Calculated properties

Within G₀W₀@r2SCAN, CsAlO2 (Fd-3m) is found to have a one-shot GW band gap of 7.49 eV.
Within G₀W₀@r2SCAN, Na3AsS3 (P213) is found to have a one-shot GW band gap of 4.30 eV.
alpha-AlNaH$_{4}$ was studied in G₀W₀@r2SCAN, where its one-shot GW band gap equals 7.45 eV.
hexagonal Ba$_{5}$As$_{3}$O$_{12}$F (P6$_{3}$/m, hexagonal) was studied in G₀W₀@r2SCAN, where its one-shot GW band gap equals 7.35 eV.
Within G₀W₀@r2SCAN, rhombohedral Al$_{2}$CS (R$\bar{3}$m, rhombohedral) is found to have a one-shot GW band gap of 3.84 eV.
Within G₀W₀@r2SCAN, orthorhombic In$_{2}$MgO$_{4}$ (Imma, orthorhombic) is found to have a one-shot GW band gap of 3.56 eV.
Within G₀W₀@r2SCAN, tetragonal MoBaO$_{4}$ is found to have a one-shot GW band gap of 6.61 eV. In experiments on MoBaO4 (I41/a), the optical gap is 4.5 eV (scheelite, powder, ball-milled 5 h at 500 rpm, crystallite size 24 nm, UV-Vis absorption).
RbSbF6 (R-3) was studied in G₀W₀@r2SCAN, where its one-shot GW band gap equals 10.47 eV.
Within G₀W₀@r2SCAN, orthorhombic ordered K$_{0.5}$Li$_{0.5}$BiS$_{2}$ (Cmcm, orthorhombic) is found to have a one-shot GW band gap of 1.66 eV.
Within G₀W₀@r2SCAN, orthorhombic SnCdK$_{2}$O$_{4}$ (Pmn2$_{1}$, orthorhombic) is found to have a one-shot GW band gap of 3.86 eV.
Within G₀W₀@r2SCAN, tetragonal Cs$_{2}$TeO$_{2}$F$_{4}$ (I4/mmm, tetragonal) is found to have a one-shot GW band gap of 7.20 eV.
monoclinic ScP$_{5}$ (P2$_{1}$/m, monoclinic) was studied in G₀W₀@r2SCAN, where its one-shot GW band gap equals 0.62 eV.
rhombohedral B$_{6}$As (R$\bar{3}$m, rhombohedral) was studied in G₀W₀@r2SCAN, where its one-shot GW band gap equals 3.57 eV. Experiment gives B6As (R-3m) a band gap of 3.2 eV.
Cs3(CO3)Cl (Pnma) was studied in G₀W₀@r2SCAN, where its one-shot GW band gap equals 5.74 eV.
orthorhombic InCdPS (Pmn2$_{1}$, orthorhombic) was studied in G₀W₀@r2SCAN, where its one-shot GW band gap equals 1.64 eV.
Within G₀W₀@r2SCAN, orthorhombic GaAsSe$_{3}$ (Cmc2$_{1}$, orthorhombic) is found to have a one-shot GW band gap of 0.85 eV.